Computed values

orthorhombic Sb2Se3 (Pnma), Na on Sb's site, site 4c at 0.03 0.25 0.17, in the growth that favours it most / r2SCAN+rVV10 with HSE06 band edges (remark: further charges may be stable) / formation energy with Fermi level in mid gap 0.04 eV
C13H7CdNO5 (P-1) / r2SCAN+rVV10 / nearest neighbours (H–C) 1.08 Å / nearest neighbours (C–O) 1.25 Å / nearest neighbours (C–C) 1.36 Å / nearest neighbours (N–C) 1.36 Å / nearest neighbours (Cd–O) 2.19 Å
Cd₃Te₂Se (Cc, No. 9), Se_Cd center, Wyckoff site 4a, x = 0.0, y = 0.24, z = 0.52 / r2SCAN+rVV10 with HSE06 band edges (remark: further charges may be stable) / transition level above valence band (+2/+1) 0.03 eV / transition level below conduction band (+2/+1) 1.44 eV / transition level above valence band (+1/0) 0.26 eV / transition level below conduction band (+1/0) 1.21 eV / transition level above valence band (0/-2) 1.25 eV / transition level below conduction band (0/-2) 0.21 eV
CdBeTe₂(101) (I4̄2d, No. 122), top layer half a layer of Te, then Cd, from the bulk band edges / r2SCAN+rVV10 / electron affinity 2.75 eV